First-principles data

| Crystal | Symmetry | Method | Remark | ΔE_mix vs. P2/c HfTiO₄ and P2/c HfGeO₄ [meV/atom] |
|---|---|---|---|---|
| Hf₂TiGeO₈ | P2, no. 3 | PBE0 | doubtful: it includes the strain energy of another functional's geometry | -2.903 |